Task: estimate the r²SCAN result for La2Rh3Ir3B4 (P2/m).
Answer: formation enthalpy -0.72 eV atom⁻¹

Task: estimate the r²SCAN result for Rb₄OsO₄ (I4/m).
Answer: formation enthalpy -1.42 eV atom⁻¹

Q: What does r²SCAN give for CoIr₅ (P6̄2m)?
A: The formation enthalpy is 0.07 eV atom⁻¹.

Q: What does r²SCAN give for beta-tantalum metal (P4̄2₁m)?
A: The formation enthalpy is -0.01 eV atom⁻¹.

Q: What does r²SCAN give for SrPd₂As₂ (P4/nmm)?
A: The formation enthalpy is -0.83 eV atom⁻¹.

Q: What does r²SCAN give for K₃Ag(SCN)₄ (P2₁/c)?
A: The formation enthalpy is -0.35 eV atom⁻¹.

Task: estimate the r²SCAN result for GaSn₄ (C2/m).
Answer: formation enthalpy 0.23 eV atom⁻¹

Q: What does r²SCAN+rVV10 give for Rb₂U₃SnS₈ (R3m)?
A: The formation enthalpy is -1.50 eV atom⁻¹.

Task: estimate the r²SCAN+rVV10 result for C₈H₁₄O₁₀S₂ (P2₁).
Answer: formation enthalpy -0.62 eV atom⁻¹

Q: What does r²SCAN+rVV10 give for C₇H₄BrF₂NO (P2₁2₁2₁)?
A: The formation enthalpy is -0.38 eV atom⁻¹.

Q: What does r²SCAN give for LaCo₄B₄ (P4₂/n)?
A: The formation enthalpy is -0.36 eV atom⁻¹.

Q: What does r²SCAN give for TaNiAs₂ (P3̄m1)?
A: The formation enthalpy is -0.45 eV atom⁻¹.